Formula & Space group & Case & Functional & Remark & Result \\
\hline
NbMo3S2Se6 & P-6m2 & - & r²SCAN+D3(BJ) & - & density ρ 6.302 g cm⁻³; mean NN distance 2.504 Å; unit-cell edge length a 3.305 Å; cell length c 25.59 Å; mean distance between the niobium site and the 6 closest atoms 2.566 Å \\
Au4CoSn2S7 & C2 & - & PBEsol & not the ground state; doubtful: the gap is so narrow that the bands may be inverted & directionally averaged hole effective mass (harmonic mean) 2.093 m0 \\
Mg3CdSn2Se6 & P4mm & - & HSE06 & - & calculated band gap 0.0 eV \\
Y2MoO6 & Aea2 & on the lattice of Bi2MoO6 & PBEsol & - & calculated E_g^dir 2.812 eV \\